Computed values

DFT (PBEsol) predicts that the aluminum interstitial in C [Fd-3m] (net charge: +2, unpaired electrons: 1) (remark: from a small supercell, whose images affect the defect strongly) has a shortest Al–C interatomic distance of 1.70 Å, a bond-stretching force constant k between Al and its nearest C neighbor of 33.0 eV/Å², an interatomic distance r_Al–C (2nd nearest C) of 1.73 Å, a k_stretch(Al–C) for the 2nd closest C atom to Al of 30.6 eV/Å², an interatomic distance r(Al–C) to the 3rd through 4th closest C atoms of 1.79 Å and a radial force constant per pair for the 3rd to 4th shortest Al–C distances of 22.8 eV/Å².